ordered Mg0.5Hg0.5S (R-3m) / DD-PBE0 / calculated electronic band gap 2.61 eV
Ta2NbMo5 (C2/m) / HSE06 / calculated electronic band gap 0.00 eV
Al2SiTe (I-42d) / PBE0 / calculated electronic band gap 2.23 eV
AgSrAs (P4/nmm) / HSE06 / calculated electronic band gap 0.30 eV